Computed values

Q: What does r2SCAN+rVV10 give for amorphous Ge<sub>29</sub>Se<sub>16</sub>Si<sub>13</sub>Te<sub>42</sub> (remark: a learned potential made the glass; this method failed its lab check; its conductivities tend to be low)?
A: The Allen-Feldman thermal conductivity (600 K) is 0.139 W/(m K).

Q: What does r2SCAN+rVV10 give for amorphous Si<sub>0.85</sub>B<sub>0.15</sub> (2.456 g/cc) (remark: a learned potential made the glass; this method failed its lab check; its conductivities tend to be low)?
A: The Allen-Feldman thermal conductivity (600 K) is 0.808 W/(m K).

Q: What does r2SCAN+rVV10 give for amorphous Zr<sub>0.67</sub>Y<sub>0.26</sub>Si<sub>0.07</sub>O<sub>x</sub>N<sub>y</sub> (N/(N+O) = 0.36) (remark: a learned potential made the glass; this method failed its lab check; its conductivities tend to be low)?
A: The Allen-Feldman thermal conductivity (100 K) is 0.477 W/(m K), the Allen-Feldman thermal conductivity (150 K) is 0.662 W/(m K), the Allen-Feldman thermal conductivity (200 K) is 0.792 W/(m K), the Allen-Feldman thermal conductivity (250 K) is 0.882 W/(m K), the Allen-Feldman thermal conductivity (400 K) is 1.02 W/(m K) and the Allen-Feldman thermal conductivity (500 K) is 1.06 W/(m K).

Q: What does r2SCAN+rVV10 give for amorphous Ge<sub>11</sub>Se<sub>16</sub>Si<sub>5</sub>Te<sub>68</sub> (remark: a learned potential made the glass; this method failed its lab check; its conductivities tend to be low)?
A: The Allen-Feldman thermal conductivity (600 K) is 0.123 W/(m K).

Task: estimate the r2SCAN+rVV10 result for amorphous Hf95Zr5 oxide (remark: a learned potential made the glass; this method failed its lab check; its conductivities tend to be low).
Answer: Allen-Feldman thermal conductivity (100 K) 0.423 W/(m K), Allen-Feldman thermal conductivity (150 K) 0.587 W/(m K), Allen-Feldman thermal conductivity (200 K) 0.714 W/(m K), Allen-Feldman thermal conductivity (250 K) 0.808 W/(m K), Allen-Feldman thermal conductivity (400 K) 0.959 W/(m K) and Allen-Feldman thermal conductivity (500 K) 1.01 W/(m K)

Task: estimate the r2SCAN+rVV10 result for amorphous SiO<sub>2</sub>-Al<sub>2</sub>O<sub>3</sub>-TiO<sub>2</sub> (28.6 mol% TiO<sub>2</sub> and 14.3 mol% Al<sub>2</sub>O<sub>3</sub>, balance SiO<sub>2</sub>) (remark: a learned potential made the glass; this method failed its lab check; its conductivities tend to be low).
Answer: Allen-Feldman thermal conductivity (600 K) 1.11 W/(m K)

Task: estimate the r2SCAN+rVV10 result for amorphous B<sub>0.63</sub>H<sub>0.18</sub>N<sub>0.12</sub>C<sub>0.07</sub> (1.759 g/cc) (remark: a learned potential made the glass; this method failed its lab check; its conductivities tend to be low).
Answer: Allen-Feldman thermal conductivity (100 K) 0.332 W/(m K), Allen-Feldman thermal conductivity (150 K) 0.537 W/(m K), Allen-Feldman thermal conductivity (200 K) 0.721 W/(m K), Allen-Feldman thermal conductivity (250 K) 0.874 W/(m K), Allen-Feldman thermal conductivity (400 K) 1.17 W/(m K) and Allen-Feldman thermal conductivity (500 K) 1.28 W/(m K)

Task: estimate the r2SCAN+rVV10 result for amorphous Si<sub>0.5</sub>N<sub>0.34</sub>H<sub>0.16</sub> (2.310 g/cc) (remark: a learned potential made the glass; this method failed its lab check; its conductivities tend to be low).
Answer: Allen-Feldman thermal conductivity (600 K) 0.917 W/(m K)

Task: estimate the r2SCAN+rVV10 result for amorphous As31Ge26Ga12Se31 (remark: a learned potential made the glass; this method failed its lab check; its conductivities tend to be low).
Answer: Allen-Feldman thermal conductivity (100 K) 0.181 W/(m K), Allen-Feldman thermal conductivity (150 K) 0.196 W/(m K), Allen-Feldman thermal conductivity (200 K) 0.202 W/(m K), Allen-Feldman thermal conductivity (250 K) 0.205 W/(m K), Allen-Feldman thermal conductivity (400 K) 0.209 W/(m K) and Allen-Feldman thermal conductivity (500 K) 0.210 W/(m K)

Q: What does r2SCAN+rVV10 give for amorphous As<sub>8</sub>Ge<sub>47</sub>Se<sub>45</sub> (remark: a learned potential made the glass; this method failed its lab check; its conductivities tend to be low)?
A: The Allen-Feldman thermal conductivity (600 K) is 0.214 W/(m K).

Task: estimate the r2SCAN+rVV10 result for amorphous Hf<sub>0.54</sub>Zr<sub>0.46</sub>O<sub>2</sub> (remark: a learned potential made the glass; this method failed its lab check; its conductivities tend to be low).
Answer: Allen-Feldman thermal conductivity (100 K) 0.421 W/(m K), Allen-Feldman thermal conductivity (150 K) 0.594 W/(m K), Allen-Feldman thermal conductivity (200 K) 0.722 W/(m K), Allen-Feldman thermal conductivity (250 K) 0.814 W/(m K), Allen-Feldman thermal conductivity (400 K) 0.960 W/(m K) and Allen-Feldman thermal conductivity (500 K) 1.00 W/(m K)

Task: estimate the r2SCAN+rVV10 result for amorphous Si<sub>0.36</sub>C<sub>0.64</sub> (2.043 g/cc) (remark: a learned potential made the glass; this method failed its lab check; its conductivities tend to be low).
Answer: Allen-Feldman thermal conductivity (600 K) 1.02 W/(m K)

Q: What does r2SCAN+rVV10 give for amorphous Ta<sub>2</sub>O<sub>5</sub>-Ga<sub>2</sub>O<sub>3</sub>-BaO (24.6 mol% BaO and 16.7 mol% Ga<sub>2</sub>O<sub>3</sub>, balance Ta<sub>2</sub>O<sub>5</sub>) (remark: a learned potential made the glass; this method failed its lab check; its conductivities tend to be low)?
A: The Allen-Feldman thermal conductivity (100 K) is 0.343 W/(m K), the Allen-Feldman thermal conductivity (150 K) is 0.451 W/(m K), the Allen-Feldman thermal conductivity (200 K) is 0.529 W/(m K), the Allen-Feldman thermal conductivity (250 K) is 0.587 W/(m K), the Allen-Feldman thermal conductivity (400 K) is 0.687 W/(m K) and the Allen-Feldman thermal conductivity (500 K) is 0.720 W/(m K).

Task: estimate the r2SCAN+rVV10 result for amorphous Al<sub>2</sub>O<sub>3</sub>-SiO<sub>2</sub>-Y<sub>2</sub>O<sub>3</sub> (30.5 mol% SiO<sub>2</sub> and 6.8 mol% Y<sub>2</sub>O<sub>3</sub>, balance Al<sub>2</sub>O<sub>3</sub>) (remark: a learned potential made the glass; this method failed its lab check; its conductivities tend to be low).
Answer: Allen-Feldman thermal conductivity (600 K) 1.50 W/(m K)

Q: What does r2SCAN+rVV10 give for amorphous C<sub>0.53</sub>H<sub>0.4</sub>Si<sub>0.07</sub> (1.927 g/cc) (remark: a learned potential made the glass; this method failed its lab check; its conductivities tend to be low)?
A: The Allen-Feldman thermal conductivity (600 K) is 1.11 W/(m K).

Q: What does r2SCAN+rVV10 give for amorphous In<sub>2</sub>O<sub>3</sub>-ZnO-SiO<sub>2</sub>-SnO<sub>2</sub> (37 mol% In<sub>2</sub>O<sub>3</sub>, 8.2 mol% SiO<sub>2</sub> and 8.2 mol% SnO<sub>2</sub>, balance ZnO) (remark: a learned potential made the glass; this method failed its lab check; its conductivities tend to be low)?
A: The Allen-Feldman thermal conductivity (100 K) is 0.436 W/(m K), the Allen-Feldman thermal conductivity (150 K) is 0.562 W/(m K), the Allen-Feldman thermal conductivity (200 K) is 0.646 W/(m K), the Allen-Feldman thermal conductivity (250 K) is 0.704 W/(m K), the Allen-Feldman thermal conductivity (400 K) is 0.789 W/(m K) and the Allen-Feldman thermal conductivity (500 K) is 0.814 W/(m K).

Task: estimate the r2SCAN+rVV10 result for amorphous Al<sub>0.4286</sub>N<sub>0.1429</sub>O<sub>0.4286</sub> (remark: a learned potential made the glass; this method failed its lab check; its conductivities tend to be low).
Answer: Allen-Feldman thermal conductivity (100 K) 0.577 W/(m K), Allen-Feldman thermal conductivity (150 K) 0.937 W/(m K), Allen-Feldman thermal conductivity (200 K) 1.22 W/(m K), Allen-Feldman thermal conductivity (250 K) 1.42 W/(m K), Allen-Feldman thermal conductivity (400 K) 1.77 W/(m K) and Allen-Feldman thermal conductivity (500 K) 1.88 W/(m K)

Task: estimate the r2SCAN+rVV10 result for amorphous As<sub>30</sub>Ge<sub>24</sub>S<sub>20</sub>Te<sub>26</sub> (remark: a learned potential made the glass; this method failed its lab check; its conductivities tend to be low).
Answer: Allen-Feldman thermal conductivity (600 K) 0.154 W/(m K)

Task: estimate the r2SCAN+rVV10 result for amorphous Ge<sub>48</sub>Sb<sub>14</sub>Te<sub>38</sub> (remark: a learned potential made the glass; this method failed its lab check; its conductivities tend to be low).
Answer: Allen-Feldman thermal conductivity (100 K) 0.156 W/(m K), Allen-Feldman thermal conductivity (150 K) 0.164 W/(m K), Allen-Feldman thermal conductivity (200 K) 0.167 W/(m K), Allen-Feldman thermal conductivity (250 K) 0.168 W/(m K), Allen-Feldman thermal conductivity (400 K) 0.170 W/(m K) and Allen-Feldman thermal conductivity (500 K) 0.170 W/(m K)

Q: What does r2SCAN+rVV10 give for amorphous Sb24Ge8S68 (remark: a learned potential made the glass; this method failed its lab check; its conductivities tend to be low)?
A: The Allen-Feldman thermal conductivity (600 K) is 0.185 W/(m K).

Task: estimate the r2SCAN+rVV10 result for amorphous Ge<sub>16</sub>S<sub>9</sub>Se<sub>75</sub> (remark: a learned potential made the glass; this method failed its lab check; its conductivities tend to be low).
Answer: Allen-Feldman thermal conductivity (100 K) 0.116 W/(m K), Allen-Feldman thermal conductivity (150 K) 0.122 W/(m K), Allen-Feldman thermal conductivity (200 K) 0.125 W/(m K), Allen-Feldman thermal conductivity (250 K) 0.126 W/(m K), Allen-Feldman thermal conductivity (400 K) 0.128 W/(m K) and Allen-Feldman thermal conductivity (500 K) 0.128 W/(m K)

Q: What does r2SCAN+rVV10 give for amorphous Si50S50 (remark: a learned potential made the glass; this method failed its lab check; its conductivities tend to be low)?
A: The Allen-Feldman thermal conductivity (100 K) is 0.227 W/(m K), the Allen-Feldman thermal conductivity (150 K) is 0.276 W/(m K), the Allen-Feldman thermal conductivity (200 K) is 0.304 W/(m K), the Allen-Feldman thermal conductivity (250 K) is 0.322 W/(m K), the Allen-Feldman thermal conductivity (400 K) is 0.347 W/(m K) and the Allen-Feldman thermal conductivity (500 K) is 0.353 W/(m K).

Task: estimate the r2SCAN+rVV10 result for amorphous Ge<sub>46</sub>In<sub>6</sub>Se<sub>48</sub> (remark: a learned potential made the glass; this method failed its lab check; its conductivities tend to be low).
Answer: Allen-Feldman thermal conductivity (100 K) 0.190 W/(m K), Allen-Feldman thermal conductivity (150 K) 0.205 W/(m K), Allen-Feldman thermal conductivity (200 K) 0.211 W/(m K), Allen-Feldman thermal conductivity (250 K) 0.214 W/(m K), Allen-Feldman thermal conductivity (400 K) 0.218 W/(m K) and Allen-Feldman thermal conductivity (500 K) 0.219 W/(m K)

Q: What does r2SCAN+rVV10 give for amorphous Si<sub>0.93</sub>N<sub>0.07</sub> (2.336 g/cc) (remark: a learned potential made the glass; this method failed its lab check; its conductivities tend to be low)?
A: The Allen-Feldman thermal conductivity (100 K) is 0.466 W/(m K), the Allen-Feldman thermal conductivity (150 K) is 0.618 W/(m K), the Allen-Feldman thermal conductivity (200 K) is 0.704 W/(m K), the Allen-Feldman thermal conductivity (250 K) is 0.755 W/(m K), the Allen-Feldman thermal conductivity (400 K) is 0.822 W/(m K) and the Allen-Feldman thermal conductivity (500 K) is 0.840 W/(m K).

Q: What does r2SCAN+rVV10 give for amorphous Zr<sub>0.81</sub>Ti<sub>0.19</sub>O<sub>2</sub> (remark: a learned potential made the glass; this method failed its lab check; its conductivities tend to be low)?
A: The Allen-Feldman thermal conductivity (600 K) is 1.25 W/(m K).

Q: What does r2SCAN+rVV10 give for amorphous Nb<sub>2</sub>O<sub>5</sub>-HfO<sub>2</sub>-Ta<sub>2</sub>O<sub>5</sub> (31.2 mol% Nb<sub>2</sub>O<sub>5</sub> and 7.6 mol% Ta<sub>2</sub>O<sub>5</sub>, balance HfO<sub>2</sub>) (remark: a learned potential made the glass; this method failed its lab check; its conductivities tend to be low)?
A: The Allen-Feldman thermal conductivity (100 K) is 0.371 W/(m K), the Allen-Feldman thermal conductivity (150 K) is 0.512 W/(m K), the Allen-Feldman thermal conductivity (200 K) is 0.620 W/(m K), the Allen-Feldman thermal conductivity (250 K) is 0.700 W/(m K), the Allen-Feldman thermal conductivity (400 K) is 0.835 W/(m K) and the Allen-Feldman thermal conductivity (500 K) is 0.879 W/(m K).

Q: What does r2SCAN+rVV10 give for amorphous Ga<sub>0.65</sub>In<sub>0.27</sub>Zn<sub>0.08</sub>O<sub>1.46</sub> (remark: a learned potential made the glass; this method failed its lab check; its conductivities tend to be low)?
A: The Allen-Feldman thermal conductivity (100 K) is 0.470 W/(m K), the Allen-Feldman thermal conductivity (150 K) is 0.620 W/(m K), the Allen-Feldman thermal conductivity (200 K) is 0.721 W/(m K), the Allen-Feldman thermal conductivity (250 K) is 0.790 W/(m K), the Allen-Feldman thermal conductivity (400 K) is 0.898 W/(m K) and the Allen-Feldman thermal conductivity (500 K) is 0.930 W/(m K).

Task: estimate the r2SCAN+rVV10 result for amorphous Ga30As21Se49 (remark: a learned potential made the glass; this method failed its lab check; its conductivities tend to be low).
Answer: Allen-Feldman thermal conductivity (600 K) 0.216 W/(m K)

Task: estimate the r2SCAN+rVV10 result for amorphous Zr<sub>0.81</sub>Ba<sub>0.19</sub>O<sub>1.81</sub> (remark: a learned potential made the glass; this method failed its lab check; its conductivities tend to be low).
Answer: Allen-Feldman thermal conductivity (600 K) 0.933 W/(m K)

Q: What does r2SCAN+rVV10 give for amorphous Hf67Lu18Ta9La6 oxide (remark: a learned potential made the glass; this method failed its lab check; its conductivities tend to be low)?
A: The Allen-Feldman thermal conductivity (100 K) is 0.411 W/(m K), the Allen-Feldman thermal conductivity (150 K) is 0.559 W/(m K), the Allen-Feldman thermal conductivity (200 K) is 0.671 W/(m K), the Allen-Feldman thermal conductivity (250 K) is 0.751 W/(m K), the Allen-Feldman thermal conductivity (400 K) is 0.880 W/(m K) and the Allen-Feldman thermal conductivity (500 K) is 0.920 W/(m K).

Q: What does r2SCAN+rVV10 give for amorphous In56Zn20Mg19Ga5 oxide (remark: a learned potential made the glass; this method failed its lab check; its conductivities tend to be low)?
A: The Allen-Feldman thermal conductivity (100 K) is 0.430 W/(m K), the Allen-Feldman thermal conductivity (150 K) is 0.573 W/(m K), the Allen-Feldman thermal conductivity (200 K) is 0.672 W/(m K), the Allen-Feldman thermal conductivity (250 K) is 0.741 W/(m K), the Allen-Feldman thermal conductivity (400 K) is 0.843 W/(m K) and the Allen-Feldman thermal conductivity (500 K) is 0.873 W/(m K).

Q: What does r2SCAN+rVV10 give for amorphous HfO<sub>2</sub>-Y<sub>2</sub>O<sub>3</sub>-ZrO<sub>2</sub>-MgO (17.4 mol% ZrO<sub>2</sub>, 8.7 mol% Y<sub>2</sub>O<sub>3</sub> and 8.7 mol% MgO, balance HfO<sub>2</sub>) (remark: a learned potential made the glass; this method failed its lab check; its conductivities tend to be low)?
A: The Allen-Feldman thermal conductivity (100 K) is 0.426 W/(m K), the Allen-Feldman thermal conductivity (150 K) is 0.596 W/(m K), the Allen-Feldman thermal conductivity (200 K) is 0.722 W/(m K), the Allen-Feldman thermal conductivity (250 K) is 0.812 W/(m K), the Allen-Feldman thermal conductivity (400 K) is 0.953 W/(m K) and the Allen-Feldman thermal conductivity (500 K) is 0.996 W/(m K).